Within r²SCAN+rVV10, the (0001) surface of NaPtGa2 (P-3m1) is found to have a work function Φ of 1.89 eV. Within r²SCAN, the (001) SnMoW2 surface (P4/nmm) is found to have a work function Φ of 4.42 eV.